HSE run on BaSrO2 (R-3m) finished: calculated smallest direct band-gap energy Eg,dir = 4.00 eV, calculated band-gap energy (incl. SOC) = 3.94 eV
r2SCAN+rVV10 run on BaC2O2N4·3H2O (P21/c), (001) surface finished: surface formation energy = 0.39 J/m²
an estimate of Ce³⁺'s light (r2SCAN+U ΔSCF and a learned potential's force constants, scaled to measurement) run on Ba3Ga4O9 (P-1) finished: est. Ce(III) 5d-to-4f transition energy in emission = 2.81 eV
the study of a defect (r2SCAN+rVV10, against HSE06's band edges) run on Al2SbAs (I-42d), arsenic-site silicon (Si_As) finished: defect formation energy at mid-gap under the most favorable growth conditions = 0.52 eV
r2SCAN+rVV10 run on Mg2Al2Te2Se3 (P-3m1) finished: ΔHf = -1.04 eV/atom
r²SCAN run on (11-20) MgAl2Ge2 surface (P-3m1), slab: large finished: O adsorption energy (r2SCAN) = -1.18 eV
the study of a defect (r2SCAN+rVV10, against HSE06's band edges) run on α-PtO2 (P-3m1), oxygen-site arsenic (As_O) finished: defect formation energy at mid-gap under the most favorable growth conditions = 4.49 eV
r²SCAN run on InAlN2 (Pmc21) finished: Wulff shape flatness = 1.03, average surface energy γ_avg of the Wulff particle = 1.973 J/m², 5 nm particle formation energy = -0.618 eV/atom
r²SCAN run on (116) Fe2Co2Al surface (I4/mmm) finished: workfunction = 4.33 eV
r²SCAN run on MnCoGe (P63mc) finished: ΔHf = -0.18 eV/atom
HSE run on Ba4Ti3O10 (Fmm2) finished: calculated smallest direct band-gap energy Eg,dir = 4.12 eV, calculated band-gap energy (incl. SOC) = 3.87 eV
r2SCAN+rVV10 run on (010) Zr3PtC surface (Cmcm) finished: surface formation energy = 2.37 J/m²
HSE run on Sr6HfO8 (Fm-3m) (remark: without LO-TO splitting) finished: top zone-centre optical mode = 589 cm^-1
r2SCAN+rVV10 run on Mg2Pd3Au (P21/m) finished: average surface energy γ_avg of the Wulff particle = 1.541 J/m², fraction of the Wulff shape covered by the predominant {hkl} family = 27 %, Wulff shape flatness = 1.01, elongation of the equilibrium morphology = 1.01, ECS sphericity = 0.94, 5 nm particle formation energy = -0.390 eV/atom
r²SCAN run on Li3Ir2Al4 (P-3m1) finished: B0 = 108 GPa
r²SCAN run on YZrFe4 (F-43m) finished: B0 = 118 GPa
the study of a defect (r2SCAN+rVV10, against HSE06's band edges) run on alacranite (As8S9) (P2/c), native sulfur interstitial (S_i) finished: defect formation energy at mid-gap under the most favorable growth conditions = 0.74 eV, energy to form the interstitial from its elemental reservoir at a mid-gap Fermi level = 0.53 eV
RPBE run on HgPb4 (R-3m), (0001) surface (remark: relaxed again to a volume 8% larger than its try's) finished: DFT (RPBE) adsorption energy for H* = 0.92 eV
r²SCAN run on BaCd2P2 (P-3m1) finished: B0 = 56 GPa
r2SCAN+rVV10 run on Zr24P8H (P2), (101) surface finished: workfunction = 3.16 eV
G0W0 with spin-orbit coupling run on Pt2S3 (C2/m) finished: calculated energy band gap = 0.45 eV
r2SCAN+rVV10 run on (103) CdIn2SnAs4 surface (I-42m) finished: surface formation energy = 0.74 J/m²
r²SCAN run on TiMoAl6 (P4/mmm), carbon at an interstitial site (C_i) finished: binding energy Eb of one inserted C atom = -1.30 eV, V(host + one C atom) − V(host) = 7.2 Å³, change in total cell magnetisation on addition of one carbon atom = 0.00 μ_B
r²SCAN run on Sc3PtCu2 (P-3m1) finished: average energy of a set of vacancies = 1.33 eV
r²SCAN run on Ra3La4O9 (Cc) finished: r2SCAN high-frequency relative permittivity = 4.34
r²SCAN run on CaBeO2 (P3121) finished: atomic volume = 10.5 Å^3/atom
r²SCAN run on Hf2TiN (P63/mmc), (10-10) surface, slab: large finished: H adsorption energy (r2SCAN) = -1.35 eV, S adsorption energy (r2SCAN) = -4.40 eV, E_ads(H) − E_ads(S) (r2SCAN) = 3.06 eV
learned potential, on a structure that it relaxed and DFT didn't run on (10-1) HfZrNiP surface (P21/m) finished: CO adsorption energy E_ads by machine-learned force field (MLFF-optimised geometry, not re-optimised with DFT) = -2.06 eV
r²SCAN run on CaNi2P2 (I4/mmm) finished: ΔHf = -0.93 eV/atom
r²SCAN run on Ni8Pd3As4 (Fm-3m), copper at an interstitial site (Cu_i) (remark: with the framework broken) finished: binding energy Eb of one inserted Cu atom = -2.14 eV
r2SCAN+rVV10, under hydrostatic pressure run on RuTeSe (P213) finished: bulk modulus under hydrostatic pressure = 137 GPa
evGW0 run on Y3AlO6 (Cmc21) finished: calculated energy band gap = 7.02 eV